Computed values

[rev-vdW-DF2] Ru(Me-amd)2(CO)2 adsorbed on Ru(10-15) precovered with 11.8 H per nm², 1.69 nm² cell, Me-amd: N,N'-dimethylacetamidinate (remark: an adsorbed state may be short-lived): d_min(Ru_ads-Ru_surf) = 2.93 Å, minimum bond length from adsorbed-species nitrogen to surface ruthenium = 2.04 Å, minimum bond length from adsorbed-species carbon to surface ruthenium = 2.07 Å, minimum bond length from adsorbed-species oxygen to surface ruthenium = 2.15 Å, longest intra-adsorbate Ru-N bond length = 2.36 Å, longest intra-adsorbate C-N bond length = 1.47 Å
[rev-vdW-DF2] RuF3 adsorbed on Al/Ru-terminated RuAl(110): d_min(Ru_ads-Ru_surf) = 2.39 Å, minimum bond length from adsorbed-species ruthenium to surface aluminum = 2.82 Å, minimum bond length from adsorbed-species fluorine to surface aluminum = 1.82 Å, longest intra-adsorbate Ru-F bond length = 2.07 Å